{"formula": "ordered Hf0.5Zr0.5O2", "sg": "Pc", "case": "Co_Hf defect, polar orthorhombic phase, Hf and Zr in alternate (001) planes, charge +1, spin 1, about C1 symmetry, nucleus: Co with 6 O at 1.85 to 1.95 Å, part of the defect and with the most spin", "xc": "r²SCAN on HSE06 geometries", "remark": "not checked against measurements; a lower, rearranged state exists; the ground state is unsure", "⁵⁹Co nuclear quadrupole coupling constant [MHz]": -104}
{"formula": "α-aluminum(III) oxide", "case": "Co_i defect, charge +2, spin 3/2, about Ci symmetry, nucleus: Co with 6 O at 1.98 to 1.99 Å and 2 Al at 2.25 Å, part of the defect and with the most spin", "xc": "DD-PBE0 on HSE06 geometries", "remark": "not checked against measurements; the sign means little, as η is near 1", "⁵⁹Co nuclear quadrupole coupling constant [MHz]": 142}
{"formula": "zincblende gallium monoarsenide", "case": "Co_Ga defect, charge -1, spin 3/2, about Td symmetry, nucleus: Co with 4 As at 2.42 Å, part of the defect and with the most spin", "xc": "HSE", "remark": "not checked against measurements", "⁵⁹Co nuclear quadrupole coupling constant [MHz]": 0.00}
{"formula": "hexagonal lanthanum sesquioxide", "case": "Co_La defect, charge -2, spin 1, about C1 symmetry, nucleus: Co with 3 O at 1.91 to 2.29 Å and 2 La at 3.08 to 3.10 Å, part of the defect and with the most spin", "xc": "DD-PBE0 on HSE06 geometries", "remark": "not checked against measurements", "⁵⁹Co nuclear quadrupole coupling constant [MHz]": 98.9}